With rev-vdW-DF2, we obtain for CH3CCH2 adsorbed on Al/Cu-terminated θ-CuAl2(101) a shortest adsorbate-to-substrate C–Cu bond distance of 2.23 Å, a shortest adsorbate-to-substrate C–Al bond distance of 1.99 Å, a longest C-H bond length in the adsorbate of 1.10 Å and a largest C-C bond length inside the adsorbate of 1.51 Å.